Simulation summary

With r2SCAN+rVV10, we obtain for I4/mmm Ba2PbO4(001) on Fm-3m PbS(100) a work of separation of 0.955 J m-2, a closest atomic contact across the interface of 2.62 Å and an interface dipole potential step ΔV of -1.98 eV.
Calculations on the Ce (111)/K-ended KMgF3 (001) interface with r2SCAN+rVV10 with HSE06 band edges yield an electron barrier height of 2.51 eV.
With r2SCAN+rVV10, we obtain for P42/mnm CrO2(100) on Im-3m V(100), fit 2 a work of separation of 4.71 J m-2, a closest atomic contact across the interface of 1.74 Å and a work function difference (CrO2 minus V) of 2.59 eV.
Calculations on BaCd2P2 (space group No. 164) with r2SCAN+rVV10 yield an E_f of -0.76 eV per atom.
Calculations on a cubic Cr (110)/rhombohedral B6P (10-11) stack with r2SCAN+rVV10 with HSE06 band edges (remark: this method failed a lab check: a barrier's change between two metals on one substrate) yield an electron barrier height of 1.34 eV and a hole barrier height of 1.86 eV.
With DFT-r2SCAN, we obtain for NiSi on InGaP2(110) an areal energy density of the interface of 1.13 J m-2.
With r2SCAN+rVV10, we obtain for P3121 Te(10-10) on R3m ZrCl2(0001) a work of separation of 0.220 J m-2, a closest atomic contact across the interface of 3.50 Å and an interface dipole potential step ΔV of 0.141 eV.
Calculations on DyScRu2Os2Si2C2 (space group Amm2) with DFT-r2SCAN yield a volumetric mass density of 9.87 g cm⁻³, a formation energy ΔE_cp relative to the most competing phases of 50 meV per atom and a density of states at the Fermi energy of 0.44 per eV per atom.